Calculated properties

1. Sr6N2BiSb [Fm-3m, #225]: DFT (PBEsol) (remark: doubtful: the gap is so narrow that the bands may be inverted) directionally averaged hole effective mass (harmonic mean) 0.159 m0
2. CaLaAuSSe2 [Cmcm, #63], at 8 GPa: r2SCAN meta-GGA directionally averaged hole effective mass (harmonic mean) 0.780 m0